crystal & symmetry & case & theory & result \\
\hline
IrPt$_3$ (100) surface & P4/nmm & 8.2 Å film & MS-PBEl & work function 5.23 eV \\
V5Cr4Zn & P4/mmm & (101) surface, 8.6 Å film & r2SCAN+rVV10 & mean density of states in a window of roughly ±0.2 eV centred on E$_F$ 1.018 states/eV per atom \\
BaZrNb$_2$O$_8$ & P$\bar{3}$m1 & - & HSE06 hybrid DFT & calculated direct band gap 5.780 eV \\
Ca$_2$MgRh$_3$ & - & film with its surfaces parallel to the (10$\bar{1}$0) planes, about 10 Å thick (on the ordered crystal's own axes), with Sr for the outermost Ca & r2SCAN meta-GGA & work function 2.50 eV \\